r²SCAN run on Ca3HfZr2N6 (space group C2/m), point defect Ge_N (next to 3 Ca, 2 Hf and 1 Zr), on 1 of 18 sublattice sites finished: substitution energy E_sub = 6.33 eV
GGA-PBEsol run on Mg5Zn3 (space group P63/mcm), Au substituting for Mg (8-fold site), 1 in 20 finished: substitution energy E_sub = -0.96 eV
r²SCAN run on Ir3InB (space group R-3m), Hg substituting for In, 1 in 7 finished: substitution energy E_sub = 1.48 eV
r²SCAN run on Zr2Co3Si4 (space group P2_1/c), point defect Nb_Zr, on 1 of 8 sublattice sites (remark: doubtful: it includes the strain energy of another functional's geometry) finished: substitution energy E_sub = 0.65 eV
MS0 run on Zr3Ti3GaSb2 (space group P-62m), point defect Bi_Sb, on 1 of 6 sublattice sites (remark: doubtful: it includes the strain energy of another functional's geometry) finished: substitution energy E_sub = 0.92 eV
PET-MAD-S 1.6 (machine-learned potential) run on Hg2SeTe (space group R3m), point defect Cd_Hg (next to 4 Te), on 1 of 16 sublattice sites finished: substitution energy E_sub = -0.75 eV
r2SCAN+D3(BJ)-ATM run on K3Na2I5 (space group Immm), point defect S_I (next to 4 K and 2 Na), on 1 of 15 sublattice sites (remark: doubtful: it includes the strain energy of another functional's geometry) finished: substitution energy E_sub = 2.68 eV
MS-PBEl run on La5Ru2Zn (space group Fmmm), point defect Ba_La (3-fold site), on 1 of 20 sublattice sites (remark: doubtful: it includes the strain energy of another functional's geometry) finished: substitution energy E_sub = 0.84 eV